Calculated properties

ωB97M-V/SMD//B3LYP-D4 run on Ti–O bond cleavage in TiF3-OTi(OH)3 (a cluster model of TiO2) by HF together with H3O⁺ in aqueous solution, 3 additional explicit water molecules, 1 M preassociated etchant, incoming ligand binds to the metal first (remark: this method missed its lab check; includes the metal's uptake of water; the metal may hold too few waters; forms with a further bridge, which can be much lower, were left out) finished: complexation free energy at 25 °C (reactant complex minus separated reactants) = -44.6 kJ/mol, relative Gibbs energy of TS1 (Ti-F bond forming and H transfer, 25 °C, separated reactants taken as zero) = -29.9 kJ/mol, ΔG(separated reactants → intermediate) at 25 °C, with the bond still intact and a new ligand other than water on the metal = -83.8 kJ/mol, ΔG(isolated reactants → transition state 2) for cleavage of the Ti–O bond at 25 °C = -42.1 kJ/mol, free energy of the product complex with respect to the isolated reactants at 25 °C = -55.8 kJ/mol
r²SCAN-D4/SMD//B3LYP-D4 run on the aqueous cleavage of the Ga-As bond of Ga(OH)2(H2O)-AsH2 (a cluster model of GaAs) by H3PO4, 6 further explicit waters, etchant at 1 mol/L, a path on which the metal first binds the new group (remark: this method missed its lab check; includes the metal's uptake of water; the metal may hold too few waters) finished: complexation free energy at 25 °C (reactant complex minus separated reactants) = -34.7 kJ/mol, Gibbs free energy of the first transition state (Ga-O bond formation) relative to the separated reactants at 25 °C = -9.8 kJ/mol, relative Gibbs energy of intermediate 1 (bond intact, new group other than H2O on the metal center, 25 °C, separated reactants = 0) = -54.4 kJ/mol, relative free energy of the second transition structure (H transfer) at 25 °C, with the sum of the isolated reactants set to zero = 12.7 kJ/mol, ΔG(separated reactants → Int2) at 25 °C, with the bond still intact and a new ligand other than water on the metal = -14.0 kJ/mol
LC-ωPBE-D3(BJ)/SMD//B3LYP-D4 run on the aqueous cleavage of the Si-O bond of Si(OH)3-OB(OH)3⁻ (a cluster model of borosilicate glass) by H3PO4, 3 further explicit waters, etchant at 1 mol/L, associative path (remark: this method missed its lab check) finished: complexation free energy at 25 °C (reactant complex minus separated reactants) = -10.1 kJ/mol, Gibbs free energy of the first transition state (Si-O bond formation) relative to the separated reactants at 25 °C = 43.2 kJ/mol, ΔG of the first intermediate (adduct) vs. separated reactants at 25 °C = 36.2 kJ/mol, relative free energy of the second transition structure (H transfer) at 25 °C, with the sum of the isolated reactants set to zero = 45.3 kJ/mol, ΔG(separated reactants → adduct Int2) at 25 °C = 19.1 kJ/mol, Gibbs free energy change from the isolated reactants to the third transition state (coupled Si-O cleavage and H transfer) at 25 °C = 29.5 kJ/mol
LC-ωPBE-D3(BJ)/SMD//B3LYP-D4 run on aqueous cleavage of the B-N bond of B(NH2)(OH)-NHB(NH2)2 (a cluster model of boron nitride) by HF2⁻, microsolvated by 3 extra waters, 1 mol/L etchant, associative route (remark: this method missed its lab check) finished: complexation free energy at 25 °C (reactant complex minus separated reactants) = 24.4 kJ/mol, Gibbs free energy of the first transition state (B-F bond formation) relative to the separated reactants at 25 °C = 57.9 kJ/mol, ΔG of the first intermediate (adduct) vs. separated reactants at 25 °C = 3.8 kJ/mol, relative free energy of the second transition structure (H transfer) at 25 °C, with the sum of the isolated reactants set to zero = 46.2 kJ/mol, ΔG(separated reactants → adduct Int2) at 25 °C = 44.5 kJ/mol, ΔG(separated reactants → adduct IM3) at 25 °C = 28.5 kJ/mol